Computed values

crystal & symmetry & system & method & remark & result \\
\hline
CaCs$_{2}$GeCl$_{6}$ & Fm$\bar{3}$m, cubic & - & r2SCAN+rVV10 & - & magnetic moment 0.0 μB/atom \\
ThNd$_{9}$ & R$\bar{3}$m, rhombohedral & - & r2SCAN+rVV10 & - & density 7.30 g/cm³; energy above competing phases 8 meV/atom; states at Fermi level 1.06 per eV per atom \\
Bi$_{6}$PbO$_{12}$ & P$\bar{1}$, triclinic & - & DFT (r2SCAN) & - & formation energy -1.1 eV/atom \\
GaAgGeSe$_{4}$ & I$\bar{4}$, tetragonal & bands: hse06, direction: fastest, kelvin: 300, field: 100, length: 50, height: 0.55 & ensemble Monte Carlo (on r2SCAN's valleys corrected by HSE06, with an input set by hand) & with an input chosen by hand & maximum drift velocity of electrons 1.36 10⁷ cm/s; field at which electrons reach 90% of their maximum velocity 19 kV/cm; field at the electrons' peak velocity 26 kV/cm; fall of the electrons' velocity between the field of its maximum and twice that field 25 %; drift velocity of electrons at 100 kV/cm 0.74 10⁷ cm/s; mean energy of electrons at 100 kV/cm 0.577 eV \\
Cs2MgCdAu2Te4 & C222 & - & r2SCANh & - & calculated band gap 3.0 eV \\
brookite (titania) & - & - & Meep, on r2SCAN with the gap of HSE06 & - & efficiency of a flat lens's zone at 532 nm 57 % \\
Ba$_{2}$SiSb$_{4}$ & I$\bar{4}$2d, tetragonal & temperature: 300, bands: hse06, carriers: holes, doping: 19 & strained cells' levels (r2SCAN, without spin-orbit coupling) & - & holes' deformation potential 0.7 eV \\
triclinic Cl2FGaO3S & No. 2 & - & r2SCAN+rVV10 & - & magnetic moment 0.0 μB/atom \\
RuOs3Si4 & Im-3m & - & DFT (r2SCAN) & - & phonon-limited resistivity at 300 K along the best direction in r2SCAN 4.62 μΩ cm; ratio of the highest to the lowest resistivity by direction in r2SCAN 1.00; phonon-limited resistivity at 77 K by Ziman's formula in r2SCAN 0.71 μΩ cm; rise of the phonon-limited resistivity with temperature at 300 K in r2SCAN 0.375 % per K; Drude lifetime of the electrons at 300 K in r2SCAN 28.2 fs; plasma energy in r2SCAN 6.13 eV \\
Ga$_{4}$Co$_{3}$Fe & Im$\bar{3}$m, cubic & - & DFT (PBEsol) & - & density 9.27 g/cm³; energy above competing phases 1 meV/atom; states at Fermi level 0.36 per eV per atom \\
ordered CuSe$_{0.5}$S$_{0.5}$ & P$\bar{4}$m2, tetragonal & - & r2SCAN+rVV10 & - & shear modulus 14 GPa; Young's modulus 39 GPa \\
NiPtRh2O6 & R3 & - & r2SCAN+U with the gap of HSE06, with independent particles & - & film's extinction coefficient k at 365 nm 0.97; film's refractive index n at 365 nm 4.20 \\
Bi$_{3}$Pb$_{6}$Tl & R$\bar{3}$m, rhombohedral & - & r2SCAN+rVV10 & - & density 11.25 g/cm³; energy above competing phases 63 meV/atom; cohesive energy 2.81 eV/atom; states at Fermi level 0.49 per eV per atom \\
potassium pentavanadate & P$\bar{1}$, triclinic & temperature: 300 & r2SCAN+rVV10 & - & lattice thermal conductivity along c at 300 K by the Boltzmann equation in r2SCAN 0.69 W/(m K) \\
GaMnSm & Pnma, orthorhombic & double counting: fixed, bands: r2scan, kelvin: 600 & r2SCAN+DMFT at 600 K with a fixed double counting & - & resistivity's change with a tenth of the assumed scattering rate 0.00 %; paramagnet's power factor at 600 K by DMFT 0.0 μW/(cm K²); paramagnet's electronic thermal conductivity at 600 K by DMFT 6.6 W/(m K) \\
palladium bromide & Pnma, orthorhombic & - & r2SCAN+rVV10 & - & lattice thermal conductivity in its best direction at 300 K by the Boltzmann equation in r2SCAN 4.12 W/(m K) \\